{"formula": "hexafluoroacetylacetone (enol) adsorbed on bare monoclinic HfO2(001)", "case": "coverage 0.95 per nm², reacted: split into C5HO2F6 (on Hf and O) and H (on O), 1 O-H bond opened", "xc": "RPBE-D3//r2SCAN+rVV10", "remark": "not checked against measurements; the surface is metastable, as it has a lower form; other products may be lower", "E_ads for reactive adsorption from the gas phase (negative if exothermic) [eV]": -2.75}
{"formula": "O-precovered Ru(0001) (0.25 ML, hcp sites, 2×2)", "case": "C atom (bonded to H and 2 C; one of 4 alike) of intact adsorbed NiCp2, areal coverage of 0.99 per square nanometer", "xc": "r2SCAN ΔSCF on r2SCAN+rVV10 geometries", "remark": "not checked against measurements; partly dissociated, with a bond stretched by over 18%", "shift in C 1s core ionisation energy (binding energy plus adsorbate-free surface work function) relative to carbon attached to 4 H in CH4 gas [eV]": -2.31, "C 1s binding-energy shift excluding final-state relaxation, with the pre-adsorption surface work function added (reference: C bonded to 4 H in gas-phase CH4) [eV]": 1.65, "final-state (FS) term of the C 1s CLS (ref. C bound to 4 H in CH4 gas, adsorbate-free surface WF added) [eV]": -3.96}
{"formula": "monoclinic ZrO2", "sg": "P21/c", "case": "Ti on Zr's site next to interstitial F, in its lowest form at each charge", "xc": "r2SCAN", "remark": "the supercell may bias an open shell's anisotropy; not checked against measurements", "strain derivative of the defect formation energy, dE_f/dε, for biaxial tension in the (001) plane, q = -2, EF at the VBM [meV/%]": 19, "linear coefficient of E_f(ε) for uniaxial stress in the [100] direction, ε > 0 in tension, charge state -2, εF at the VBM [meV/%]": -29}
{"formula": "GaN(0001) with F:Ga(top) = 3:4 after 1.0 HF per nm² have adsorbed", "case": "A = 1.05 nm² per surface cell", "xc": "r2SCAN+rVV10", "remark": "the polar slab has an unscreened field", "q_H from Bader charge analysis, averaged over added H with 1 F in the first coordination shell [e]": 0.74, "mean bonded H-F interatomic distance, added H attached to 1 F [Å]": 1.077}
{"formula": "orthorhombic dinickel silicide", "sg": "No. 62", "case": "migration of the B interstitial, slowest axis ∥ [100]", "xc": "r2SCAN+rVV10 + harmonic transition-state theory on rescaled r2SCAN geometries and vibrations", "remark": "not checked against measurements; most of the impurity would be trapped at vacancies, so a measured diffusivity would be lower; reaching this path from the most stable site may cost more", "common logarithm of the diffusion constant in m² s⁻¹ at 100 °C": -20.0, "common logarithm of the diffusion constant in m² s⁻¹ at 400 °C": -13.8, "common logarithm of the diffusion constant in m² s⁻¹ at 800 °C": -10.9, "activation energy for diffusion from the Arrhenius slope at 400 °C [eV]": 1.03, "base-10 logarithm of the Arrhenius prefactor for diffusion in m²/s at 400 °C": -6.0}
{"formula": "amorphous oxide of In and Zn in the atomic ratio 5:1", "case": "In atom (bonded to 5 O at 2.05 to 2.21 Å), non-defective cell, melt-quench realization 5", "xc": "r2SCAN with semicore states", "remark": "such values missed their lab check, which had only other elements; a learned potential made the glass", "C_Q(¹¹⁵In) [MHz]": 75}
{"formula": "single Pt atom on suspended pristine single-layer 1H-WSe2, 4% biaxial tension applied", "case": "where the atom settles on the sheet", "xc": "r2SCAN+rVV10", "net Bader charge of Pt [e]": -0.17, "Hirshfeld atomic spin moment, Pt [Bohr magnetons]": 0.00, "net spin moment [Bohr magnetons]": 0.0, "closest Pt–Se distance [Å]": 2.42, "closest Pt–W distance [Å]": 2.67}
{"formula": "hydroxylated α-cristobalite SiO2(101) with 4.9 single silanols per nm²", "case": "reaction O-AlMeCl* + OH → O-AlMe(OH)* + Cl (ligand's substitution by a radical; following O-H* + AlMe2Cl → O-AlMeCl* + CH4; the grafted Al is bonded to one O and one OH of the surface), lateral cell area of 1.63 nm²", "xc": "HSE06-D3(BJ)//r2SCAN+rVV10", "remark": "not checked against measurements", "reaction energy after desorption of the gaseous product, relative to the separated reactants [eV]": -0.48, "reaction energy ΔE, separated reactants → adsorbed products (before desorption) [eV]": -0.90, "desorption energy E_des (gaseous product) [eV]": 0.42}
{"formula": "HfSiO4", "sg": "I41/amd", "case": "Al on Si's site next to Si on Hf's site, charge 0, spin 1/2, about C1 symmetry, nucleus: Si with 4 O at 1.57 to 1.64 Å, 2.77 Å from the atom with the most spin", "xc": "r2SCAN on HSE06 geometries", "remark": "a lower, rearranged state exists", "∫(ρ↑ − ρ↓) dV over the atom's Voronoi cell [electrons]": -0.004}
{"formula": "bare Mo(110)", "case": "band of the C-C stretch of CH3 bonded to C (one mode per cell) at the reacting site before the step Et* → CH2=CH2* + H* (earlier: Et is adsorbed alone), 1.1 nm² cell", "xc": "rev-vdW-DF2", "remark": "not checked against measurements", "infrared intensity per cell for polarization perpendicular to the surface [km/mol]": 0.1}
{"formula": "aluminium nitride", "case": "defect pair of a Li-for-Al substitution and a C-for-N substitution (Li_Al–C_N), charge -2, spin 1/2, about C3v symmetry, nucleus: Al with 4 N at 1.83 to 1.91 Å, 4.88 Å from the atom with the most spin, mean of 3 alike", "xc": "DD-PBE0 on HSE06 geometries", "e²qQ/h of ²⁷Al [MHz]": -5.75, "∫(ρ↑ − ρ↓) dV over the atom's Voronoi cell [electrons]": 0.002}
{"formula": "Cu diffusion along the coincidence interface of Ru(0001) with bcc Ta(110)", "case": "commensurate 6:5 supercell, rotated 19.5°, with Ta strained 0.2%/-1.8%", "xc": "r2SCAN", "remark": "this method missed its lab check; an idealized interface", "energy of Cu in the substitutional position above its ground-state configuration there [eV]": 0.00}
{"formula": "clean Si(100)-p(2×2) buckled-dimer surface after addition of 10.2 Cl atoms per nm²", "case": "recoil ejection of Cl from the surface, outermost Cl atom with 1 Cl-Si bond to the surface, recoil along the outward surface normal, 1.18 nm² cell, 0 K", "xc": "r2SCAN molecular dynamics", "remark": "not checked against measurements", "estimated outward kinetic energy of the ejected Cl3Si after a recoil of 3.683 eV [eV]": 0.02, "estimated outward kinetic energy of the ejected Cl3Si after a recoil of 3.814 eV [eV]": 0.13, "estimated outward kinetic energy of the ejected Cl3Si after a recoil of 4.089 eV [eV]": 0.30, "estimated outward kinetic energy of the ejected Cl3Si after a recoil of 4.466 eV [eV]": 0.45, "estimated outward kinetic energy of the ejected Cl3Si after a recoil of 5.893 eV [eV]": 0.77, "estimated outward kinetic energy of the ejected Cl3Si after a recoil of 6.354 eV [eV]": 0.86}
{"formula": "hafnium zirconate", "sg": "No. 7", "case": "defect pair of H at an interstitial site and a La-for-Zr substitution (H_i–La_Zr), polar orthorhombic phase, Hf and Zr in alternate (001) planes, charge -2, C1 symmetry, local vibrational mode: the highest of 3", "xc": "PBEsol at r2SCAN's lattice", "harmonic frequency calculated in the 96-atom host supercell with one k-point [cm^-1]": 1374}
{"formula": "magnesium monoxide", "case": "Zr-for-Mg substitution (Zr_Mg), total spin moment of 0 μB in the +2 charge state and 1 μB in the +1 charge state", "xc": "HSE06", "remark": "such values missed their lab check", "Franck–Condon energy EFC in final charge state +2, from the ground-state geometry of initial charge state +1 [eV]": 1.28, "HR factor, q = +2, starting at the q = +1 geometry": 16, "effective vibrational quantum ħΩ at charge +2 along the generalized coordinate Q between charge states +2 and +1 [meV]": 79, "Franck–Condon energy EFC in final charge state +1, from the ground-state geometry of initial charge state +2 [eV]": 1.29, "HR factor, q = +1, starting at the q = +2 geometry": 16, "effective vibrational quantum ħΩ at charge +1 along the generalized coordinate Q between charge states +2 and +1 [meV]": 77}
{"formula": "TeO2 glass", "case": "reaction Te-O + NH3 → Te-NH2 + H-O of one molecule with one Te-O bond, scission of one 2.12 Å bond chosen for its low-energy product, with 4 O around the attacked tellurium and 2 Te subtending 141° at the leaving oxygen", "xc": "r2SCAN on r2SCAN+rVV10 geometries", "remark": "not checked against measurements; a learned potential made the glass; other bonds change too", "relative energy ΔE of the reactant complex (free gas + empty glass = 0) [eV]": 1.47}
{"formula": "4H-carborundum", "case": "defect pair of a Mg-for-Si substitution and a B-for-C substitution (Mg_Si–B_C), kk configuration on the C and Si sublattices, M = 2 μ_B (q = +1) and 1 μ_B (q = 0), metastable structure at q = 0", "xc": "HISS", "remark": "one charge is never the lowest (negative U); such values missed their lab check", "Franck–Condon energy EFC in final charge state +1, from the ground-state geometry of initial charge state 0 [eV]": 0.41, "HR factor, q = +1, starting at the q = 0 geometry": 7.2, "effective vibrational quantum ħΩ at charge +1 along the generalized coordinate Q between charge states +1 and 0 [meV]": 50, "Franck–Condon energy EFC in final charge state 0, from the ground-state geometry of initial charge state +1 [eV]": 0.39, "HR factor, q = 0, starting at the q = +1 geometry": 6.7, "effective vibrational quantum ħΩ at charge 0 along the generalized coordinate Q between charge states +1 and 0 [meV]": 50}
{"formula": "a free-standing (101) film of 6 cation layers cut from rutile (P42/mnm) GeO2", "case": "in-plane lattice relaxed, with areas as cut, bare", "xc": "r2SCAN+rVV10", "remark": "this method missed its lab check", "Δd_1,2/d_bulk (cation layers counted from the surface, average of both surfaces) [%]": -1.0, "Δd_2,3/d_bulk (cation layers counted from the surface, average of both surfaces) [%]": 1.4, "Δd_3,4/d_bulk (cation layers counted from the surface, average of both surfaces) [%]": 0.5}
{"formula": "Mg substituting for Ru in amorphous Ru70Ta30", "case": "site average", "xc": "RPBE on r2SCAN geometries", "remark": "the same calculation in r2SCAN missed its lab check; a learned potential made the glass; only 1 site gave a value; sites were chosen for an easy hop of the host's atom", "ΔQ relative to Ru self-diffusion (ΔEm − Eb, vacancy mechanism, Eb > 0 for attraction) [eV]": -0.79}
{"formula": "trigonal ditantalum carbide", "sg": "No. 164", "case": "Zr-for-Ta substitution (Zr_Ta), chemical potentials bounded by the elemental phases or spontaneous vacancy formation, competing compounds not considered", "xc": "r2SCAN", "remark": "not checked against measurements", "dissolution energy of Zr from bulk Zr (Ta-rich) [eV]": 0.16, "dissolution energy of Zr from bulk Zr (C-rich) [eV]": -0.94}
{"formula": "monoclinic HfO2(010) with platinum(111) top and bottom electrodes", "case": "O atom (bonded to 3 Hf at 1.99 to 2.16 Å; 2.7 Å from the defect's centre; 4.4 Å into the monoclinic HfO2(010) from the electrode's outer plane) at H on O's site (1.7 Å into the monoclinic HfO2(010) from the electrode's outer plane) in a stack", "xc": "PBEsol ΔSCF on r2SCAN geometries", "remark": "atoms' shifts narrowly missed their lab check; one small model of the interface", "O 1s core-level shift (CLS) referenced to the same atom in the defect-free cell [eV]": 0.30, "initial-state O 1s binding energy shift relative to the same atom in the defect-free structure [eV]": 0.36, "contribution of final-state screening to the oxygen 1s XPS shift compared with the same atom without the defect [eV]": -0.06}
{"formula": "amorphous InGaZnO4 with 6.9 OH per nm²", "case": "band of the Sn-O stretch of O bonded to Ga, In and Sn (mixed with the In-O stretch of O bonded to Ga, In and Sn; Ga-O stretch of O bonded to Ga, In and Sn; one mode per cell) at the reacting site after the step O-SnMe3* + H2O → O-SnMe2(OH)* + CH4 (earlier: SnMe4 binds at O-H and loses Me as CH4), 1.2 nm² cell", "xc": "rev-vdW-DF2", "remark": "such values missed their lab check in r2SCAN+rVV10; one small patch, and a learned potential made the glass; the product may have lower forms", "band position (harmonic approximation) [cm^-1]": 481}
{"formula": "an O vacancy near the interface of amorphous HfO2 on amorphous Al2O3", "case": "4.1 Å into the amorphous Al2O3 from interface 1, at a site bonded to 3 Al", "xc": "HISS", "remark": "one site in one model; shallow levels aren't counted; a nearby site is lower; a lower state of another sort isn't counted; a lower structure may be missing", "preferred charge state for a Fermi level at the valence band top of amorphous HfO2 [e]": 2, "q at EF = E_CBM of amorphous HfO2 [e]": 0.00}
{"formula": "reaction Rh(C2H4)2(acac)* → Rh(C2H4)2* + acac* on Rh(211) precovered with 1.7 acac per nm²", "case": "1.78 nm² cell, acac: acetylacetonate", "xc": "r2SCAN+rVV10//rev-vdW-DF2", "remark": "the same calculation in rev-vdW-DF2 missed its lab check on clean surfaces' barriers; a lower path may have been missed; any barrier to entering the layer is left out; DFT didn't follow the whole path; the slab's lower magnetic state isn't used", "energy of the activated complex relative to the reactant in the gas phase [eV]": -1.33}
{"formula": "zinc monoxide", "case": "defect pair of a Mg-for-Zn substitution and a Cu-for-Zn substitution (Mg_Zn–Cu_Zn), charge +1, spin 1, about C1 symmetry, nucleus: O with 1 Cu at 1.90 Å and 3 Zn at 2.04 to 2.05 Å, 1.9 Å from the atom with the most spin", "xc": "r2SCAN on HSE06 geometries", "remark": "in a test radical the isotropic part was over 25% off the all-electron value", "a_iso(¹⁷O) [MHz]": -25.1, "anisotropic part b of the ¹⁷O hyperfine interaction (A∥ = a_iso + 2b) [MHz]": -16.0}
{"formula": "amorphous SiO2/amorphous InGaZnO4 heterostructure", "case": "O atom (bonded to 1 Ga at 1.85 Å, 1 Zn at 1.92 Å and 1 In at 2.12 Å; 2.8 Å from the defect's centre; 4.1 Å into the amorphous InGaZnO4 from the interface) at an O vacancy (charge +2; 2.2 Å into the amorphous InGaZnO4 from the interface) in a stack", "xc": "HSE06", "remark": "one small model of the interface; includes a wider rearrangement of the stack; an unsure alignment; the defect has rebonded away from its first site", "IAO atomic charge of oxygen in the electronic ground state [e]": -0.95}
{"formula": "hydroxylated anatase-phase TiO2 (001), terminal OH site density 4.7 per nm²", "case": "reaction O-H* + O-Ti(NEtMe)3* → (O)2Ti(NEtMe)2* + HNEtMe (later ligand exchange; following O-H* + Ti(NEtMe)4 → O-Ti(NEtMe)3* + HNEtMe; the grafted Ti is bonded to one O of the surface), lateral cell area of 1.28 nm²", "xc": "RPBE//r2SCAN+rVV10", "remark": "r2SCAN+rVV10 missed its lab check on barriers; may be largely strain; the forward barrier counts from a state in which a bond has already changed; the starting surface has a lower form", "Ea from an intermediate [eV]": 0.22, "reverse barrier relative to an intermediate state [eV]": 0.17, "overall reaction barrier, maximum energy rise from any state to a subsequent state, including product desorption [eV]": 0.24}
{"formula": "•N≡Ga3 dangling bond with an added F, near the interface of Si3N4 on polar-face GaN", "case": "distance from interface 2 1.1 Å, within GaN, (000-1) N-face in contact with Si3N4", "xc": "HISS", "remark": "one site in one model; shallow levels aren't counted; a lower structure may be missing; the passivant doesn't stay bonded at the defect; the defect moves or rebonds away from this site", "stable defect charge at EF − EV = 0, with EV that of GaN [e]": 0.00, "charge state with the lowest formation energy for EF at the CBM of GaN [e]": -2}
{"formula": "cubic ruthenium monoaluminide", "sg": "No. 221", "case": "La diffusion by exchange with a vacancy, occupying the Al lattice site, associated with a missing Al atom", "xc": "PBEsol on r2SCAN geometries", "remark": "not checked against measurements; a structure wasn't relaxed in its final electronic state; the vacancy wasn't relaxed in its final electronic state; in the lowest pair an atom of Ru has filled the Al vacancy and left its own site empty", "Eb(solute–vacancy), with Eb > 0 for attraction [eV]": 0.91}
{"formula": "bare θ-TaN(0001), ending in Ta", "case": "surface Ta atom (bonded to 3 N, and to Ru of the adsorbate; level with the adsorbate-free surface's top heavy atom; one of 3 alike) beside reacted RuO4 (split into Ru (on Ta) and 4 × O (on Ta)), areal coverage of 1.12 per square nanometer", "xc": "r2SCAN on r2SCAN+rVV10 geometries", "remark": "the surface is metastable, as it has a lower form; other products may be lower", "initial-state Bader charge of Ta (no core hole) [e]": 1.05, "final-state Bader charge of Ta, including the core-hole charge [e]": 0.39}
{"formula": "wet-chemical oxidation by aqueous H2SO5 of the Si-Si bond of SiH(OH)-Si on a Si(100)-like edge of a 10-atom Si cage cluster passivated with H", "case": "+3 explicit H2O, [etchant] = 1 mol/L, preassociated, alternative to the lowest path, single-step oxidation", "xc": "ωB97M-V/C-PCM//B3LYP-D4", "remark": "this method missed its lab check", "effective activation Gibbs energy at 25 °C (maximum rise above the lowest preceding minimum, reactants included) [kJ/mol]": 111.0}
{"formula": "β-Si3N4", "sg": "P63/m", "case": "P on Si's site next to a vacancy of N, on the N site with 3 Si neighbours at a mean 1.74 Å, net spin 0 μB at charge +2 and 1 μB at charge +1", "xc": "r2SCAN", "remark": "one charge is never the lowest (negative U); one vibration describes it poorly; such barriers missed their lab check, and real ones can be far lower", "Marcus activation energy for electron capture by the defect in charge state +2 [eV]": 1.04, "hole capture barrier Eb (classical, CCD, initial charge state q = +1) [eV]": 0.07, "Marcus hole-capture barrier, q = +1 [eV]": 0.00}